Computed values

With LDA, we obtain for HfC2 in P6/mmm a density of states within about 0.2 eV of the Fermi level of 0.280 states/eV per atom and a mean Fermi velocity of 8.550 10⁵ m/s.
Calculations on InNi2Mg in P4/mmm with LDA yield a density of states within about 0.2 eV of the Fermi level of 0.583 states/eV per atom and a mean Fermi velocity of 5.051 10⁵ m/s.
Calculations on Al6InAg3 in P-3m1 with LDA (remark: doubtful) yield a density of states within about 0.2 eV of the Fermi level of 0.344 states/eV per atom.
Calculations on VCr2SiC4 in P3m1 with TPSS yield a density of states within about 0.2 eV of the Fermi level of 0.373 states/eV per atom.
With MS-B86bl, we obtain for ZnHf2N in R-3m ((0001) in-plane biaxial strain of -2.4%) a density of states within about 0.2 eV of the Fermi level of 0.429 states/eV per atom, a mean Fermi velocity of 4.570 10⁵ m/s, an energy relative to the unstrained cell of 16.01 meV/atom and a mean in-plane stress, positive in tension of -6.952 GPa.
Calculations on Ga2ZnMgSr in I-4m2 ((110) in-plane biaxial strain of +1.5%) with GGA-PBEsol yield a density of states within about 0.2 eV of the Fermi level of 0.438 states/eV per atom, an energy relative to the unstrained cell of 2.937 meV/atom and a mean in-plane stress, positive in tension of 1.451 GPa.
Calculations on NiRuMo2 in P4/mmm with HSE06 yield a density of states within about 0.2 eV of the Fermi level of 0.455 states/eV per atom and a mean Fermi velocity of 6.897 10⁵ m/s.
Calculations on HgKCsF6 in P3m1 (lattice fixed to that of CsRbHgF6) with r²SCAN (remark: doubtful: the average over energy may be far from the value at the Fermi level itself, and can even change the other way) yield a density of states within about 0.2 eV of the Fermi level of 1.036 states/eV per atom.
With rVV10, we obtain for B2 AlRh in Pm-3m a density of states within about 0.2 eV of the Fermi level of 0.324 states/eV per atom and a mean Fermi velocity of 4.624 10⁵ m/s.
Calculations on AgTaZr in P4/nmm with HISS+SOC yield a density of states within about 0.2 eV of the Fermi level of 0.728 states/eV per atom.
With optPBE-vdW, we obtain for SnPt3 in P6_3/mmc (lattice fixed to that of Ni3Sn) (remark: doubtful) a density of states within about 0.2 eV of the Fermi level of 0.418 states/eV per atom.
Calculations on YCaSeS in R3m ([0001], [1-100] shear strain component = +3.6%) with optPBE-vdW yield a density of states within about 0.2 eV of the Fermi level of 0.375 states/eV per atom, a mean Fermi velocity of 5.842 10⁵ m/s, an energy relative to the unstrained cell of 5.657 meV/atom and a shear stress of 2.154 GPa.
Calculations on ScNiRhSi2 in I-4m2 with r²SCAN-L yield a density of states within about 0.2 eV of the Fermi level of 0.603 states/eV per atom.
With BEEF-vdW, we obtain for Ga2W in R-3m a density of states within about 0.2 eV of the Fermi level of 0.693 states/eV per atom.
Calculations on NiIrMo2 in P4/mmm with GGA-PBEsol yield a density of states within about 0.2 eV of the Fermi level of 0.722 states/eV per atom, a mean Fermi velocity of 4.156 10⁵ m/s, a shear modulus (Hill average) of 146.1 GPa, a Young's modulus (Hill average) of 377.3 GPa, an elastic constant C11 of 405.4 GPa and an elastic constant C12 of 259.1 GPa.
Calculations on BaZnSi3 in I4mm (on the lattice of BaZnAl3) with r²SCAN yield a density of states within about 0.2 eV of the Fermi level of 0.407 states/eV per atom, a Drude plasma energy (mean over directions) of 5.767 eV, a Drude plasma energy (in the basal plane) of 6.933 eV, a resistivity times mean free path, ρλ (mean over directions) of 13.97 10⁻¹⁶ Ω m² and a resistivity times mean free path, ρλ (in the basal plane) of 9.923 10⁻¹⁶ Ω m².
With GGA-PBEsol, we obtain for Sn2Al3CuCa3 in P-62m a density of states within about 0.2 eV of the Fermi level of 0.303 states/eV per atom, a shear modulus (Hill average) of 40.81 GPa, a Young's modulus (Hill average) of 98.83 GPa, an elastic constant C11 of 100.0 GPa, an elastic constant C12 of 37.47 GPa and an elastic constant C13 of 31.54 GPa.
Calculations on Ti2C in P-31m (lattice fixed to that of W2C) with LDA (VWN) yield a density of states within about 0.2 eV of the Fermi level of 1.081 states/eV per atom.
Calculations on ZrScTe in P4/nmm with HISS yield a density of states within about 0.2 eV of the Fermi level of 0.514 states/eV per atom.
With HSE12s, we obtain for BiCdCs in P4/nmm a density of states within about 0.2 eV of the Fermi level of 0.068 states/eV per atom.
With LDA, we obtain for SnGe6C in R3m a density of states within about 0.2 eV of the Fermi level of 0.037 states/eV per atom.
With GGA-PBEsol, we obtain for Pt3CaB in P4mm a density of states within about 0.2 eV of the Fermi level of 0.335 states/eV per atom, a shear modulus (Hill average) of 38.80 GPa, a Young's modulus (Hill average) of 108.5 GPa, an elastic constant C11 of 249.0 GPa, an elastic constant C12 of 145.2 GPa and an elastic constant C13 of 143.8 GPa.
With r²SCAN, we obtain for In3BN2P2 in Pm a density of states within about 0.2 eV of the Fermi level of 0.061 states/eV per atom.
With HISS+SOC, we obtain for AuLa2Sb in P4/mmm a density of states within about 0.2 eV of the Fermi level of 0.649 states/eV per atom and a mean Fermi velocity of 3.802 10⁵ m/s.